DFT results

crystal; symmetry; method; remark; excess enthalpy over a mechanical mixture of I4̄2m AuInTe₂ and I4̄2m AuInSe₂ [meV atom⁻¹]
Au₄In₄Te₃Se₅; P1, No. 1; LAK; doubtful: it includes the strain energy of another functional's geometry; 1.132